First-principles data

- Y4AlN5 in R-3m: PBEsol (remark: doubtful: the gap is so narrow that the bands may be inverted) directionally averaged hole effective mass (harmonic mean) 0.399 m_0
- Nb2O5 in Pbam: revTPSS directionally averaged hole effective mass (harmonic mean) 4.045 m_0
- ZrTe$_{2}$I$_{2}$, 2D sheet: r²SCAN directionally averaged hole effective mass (harmonic mean) 1.939 m_0
- Ca$_{2}$SrP$_{2}$O$_{8}$ in R$\bar{3}$m, no. 166, +2.4% [0001] uniaxial strain: vdW-DF-cx directionally averaged hole effective mass (harmonic mean) 1.987 m_0
- NaCl-type calcium telluride, at a pressure of 0.5 GPa: LDA directionally averaged hole effective mass (harmonic mean) 0.301 m_0
- GaAl$_{4}$P$_{5}$ in Imm2, no. 44, +0.5% [010] uniaxial strain: PBE directionally averaged hole effective mass (harmonic mean) 0.319 m_0, elastic strain energy 0.203 meV atom⁻¹, applied uniaxial stress (σ > 0 for tension) 0.620 GPa
- zirconium silicate in P2$_{1}$2$_{1}$2, no. 18: r²SCAN+rVV10 directionally averaged hole effective mass (harmonic mean) 1.504 m_0
- Sr$_{2}$ZrGeO$_{6}$ in Amm2, no. 38: optB86b-vdW directionally averaged hole effective mass (harmonic mean) 1.470 m_0
- yttrium tantalate in P$\bar{4}$m2, no. 115: PBE directionally averaged hole effective mass (harmonic mean) 1.397 m_0
- Na$_{3}$ZnCl$_{5}$ in I4/mcm, no. 140: PBEsol directionally averaged hole effective mass (harmonic mean) 2.250 m_0
- laffittite (AgHgAsS$_{3}$), ε$_{biax}$ = -0.5% in the (001) plane: PBE directionally averaged hole effective mass (harmonic mean) 1.123 m_0, elastic strain energy 0.343 meV atom⁻¹, mean biaxial stress (tension positive) -0.354 GPa
- WTeMoO$_{9}$ in P2/m, no. 10: revTPSS (remark: doubtful: the gap is so narrow that the bands may be inverted) directionally averaged hole effective mass (harmonic mean) 1.731 m_0
- stishovite (silica): r²SCAN directionally averaged hole effective mass (harmonic mean) 1.237 m_0
- GaScAl$_{2}$O$_{6}$ in R3, no. 146, ε$_{biax}$ = +1.6% in the (11$\bar{2}$0) plane: PBE (remark: doubtful) directionally averaged hole effective mass (harmonic mean) 1.701 m_0
- NaLiIr$_{2}$O$_{4}$ in P2/m, no. 10: PBEsol+U (remark: doubtful) directionally averaged hole effective mass (harmonic mean) 2.061 m_0
- Sc$_{2}$InAlN$_{4}$ in R3m, no. 160, ε$_{biax}$ = +1% in the (0001) plane: PBEsol directionally averaged hole effective mass (harmonic mean) 0.608 m_0, elastic strain energy 3.102 meV atom⁻¹, mean biaxial stress (tension positive) 4.739 GPa
- MoW3S8 in Imm2, -3% biaxial strain in the (010) plane: PBE+D3(BJ) directionally averaged hole effective mass (harmonic mean) 0.811 m_0, elastic strain energy 31.50 meV atom⁻¹, mean biaxial stress (tension positive) -10.03 GPa
- W$_{2}$Mo$_{2}$SSe$_{7}$ in P3m1, no. 156, ε$_{biax}$ = -2.4% in the (0001) plane: optB88-vdW (remark: doubtful) directionally averaged hole effective mass (harmonic mean) 1.403 m_0
- cadmium metastannate in C2/m, no. 12, (001)-plane biaxial strain: -3%, cell clamped out of plane: PBE (remark: doubtful) directionally averaged hole effective mass (harmonic mean) 4.503 m_0
- cadmium zirconate in R3c, no. 161, +3% [1$\bar{1}$00] uniaxial strain: PBE directionally averaged hole effective mass (harmonic mean) 2.460 m_0
- In$_{2}$GaAlO$_{6}$ in R3, no. 146: r²SCAN (remark: doubtful) directionally averaged hole effective mass (harmonic mean) 1.801 m_0
- HfSn$_{3}$O$_{8}$ in Cmmm, no. 65: GLLB-SC directionally averaged hole effective mass (harmonic mean) 1.962 m_0
- InGaSSe, sheet: r²SCAN directionally averaged hole effective mass (harmonic mean) 2.868 m_0
- Cu$_{2}$InAlSe$_{4}$ in P$\bar{3}$m1, no. 164, +1.5% [11$\bar{2}$0] uniaxial strain: PBE directionally averaged hole effective mass (harmonic mean) 0.625 m_0, elastic strain energy 0.764 meV atom⁻¹, applied uniaxial stress (σ > 0 for tension) 0.699 GPa